interstitial F in the subsurface region of the Ni-terminated δ-Ni2Si (100) surface, cell axes with b < a < c, 1.9 F/nm², most stable site within the top 2.15 Å | BEEF-vdW on rescaled rev-vdW-DF2 geometries (remark: the same calculation in rev-vdW-DF2 missed its lab check on pure metals) | energy with respect to surface-adsorbed F: 3.39 eV
IGZO [P2/m], W replacing In paired with a Ga vacancy, Ga and Zn ordered in rows, charge -1, spin 1/2, on the In site with 6 O at a mean 2.19 Å, about C1 symmetry, nucleus: In with 6 O at 2.12 to 2.26 Å, 3.34 Å from the atom with the most spin | DD-PBE0 on HSE06 geometries (remark: sensitive to the k-mesh; the isotropic part lacks core polarization) | isotropic part of the ¹¹⁵In hyperfine interaction: 316 MHz | anisotropic ¹¹⁵In hyperfine interaction constant b (A∥ = a + 2b): 4.72 MHz